Calculated properties

Formula & Space group & System & Method & Remark & Result \\
\hline
AgBrCl & - & neutral vacant Br site in a sheet, 36-atom cell, from the pure elements & PET-OMat-S (machine-learned potential) & - & formation energy 0.63 eV \\
orthorhombic ZnCu$_2$SiS$_4$ & - & Ni substitutional on Zn, 1 in 4 & r2SCAN+rVV10 & - & net spin moment of the cell 2 μB; largest spin moment on one atom 1.276 μB \\
MgCd4Zn3O8 & P3m1 & - & DFT (LDA) & - & calculated gap between filled and empty levels 0.000 eV \\
Mg$_2$TeCl$_2$ & R$\bar{3}$m, No. 166 & - & MACE-MPA-0+D3(BJ) (machine-learned potential) & - & elastic constant C44 5.27 GPa; Poisson's ratio (Hill average) 0.249 \\
Pb$_4$BaTe$_4$S & Immm, No. 71 & - & DFT-r2SCAN & - & mean electron effective mass 0.19 electron masses \\
TlFe$_2$Se$_2$ & I4/mmm, No. 139 & (100) face, 3.6 Å film & DFT-PBEsol & - & net magnetic moment 1.13 μB per atom \\
NbFeB4 & P6/mmm & - & DFT-r2SCAN & - & lattice constant a 3.087 Å; lattice constant c 5.873 Å \\
AlIn$_3$N$_3$As & P3m1, No. 156 & neutral As-on-In antisite defect (site 2 of 3), 32-atom cell & DFT-HSE06 & - & density of states within about 0.4 eV of the Fermi level 0.054 states/eV per atom \\
Zn$_3$Be$_2$SSe$_4$ & I$\bar{4}$m2, No. 119 & - & SevenNet-l3i5 (machine-learned potential) & - & shear modulus (Hill average) 31.75 GPa; Young's modulus (Hill average) 82.76 GPa; elastic constant C11 116.9 GPa; elastic constant C12 34.31 GPa; elastic constant C13 56.47 GPa; elastic constant C33 103.3 GPa \\
WC-type ZrSe & P$\bar{6}$m2, No. 187 & - & MS-PBEl & - & density of states within about 0.2 eV of the Fermi level 0.104 states/eV per atom \\
Ge$_2$SbAsF$_{10}$ & P1, No. 1 & - & DFT (LDA) & - & hole mass (harmonic mean over directions) 3.588 m_e \\
Al$_2$Te$_3$ & Cc, No. 9 & (010) face, 19.0 Å film & LAK & - & electron affinity 3.75 eV \\
Ti4AuAsN2 & P-6m2 & (11-20) surface, 7.7 Å film & DFT-r2SCAN & - & surface energy 1.81 J/m² \\
GaZn$_8$Ag$_4$ & Pmm2, No. 25 & - & DFT-r2SCAN & - & formation energy 0.01 eV per atom \\
Al$_5$NAs$_4$ & Cm, No. 8 & - & HISS & doubtful & hole mass (harmonic mean over directions) 0.437 m_e \\
ordered AlAs$_{0.6}$Sb$_{0.4}$ & Cm, No. 8 & (010) face, 6.2 Å film & DFT-PBEsol & - & ionization potential 5.16 eV \\